| crystal | space group | method | result |
|---|---|---|---|
| Y(SeH)Se | #11 | DFT-r2SCAN | mean atomic volume 21.9 Å³ per atom |
| Li3Ag2FeCl8 | #12 | r2SCAN+U | density ρ 3.28 g/cc; energy relative to competing phases 45 meV atom⁻¹ |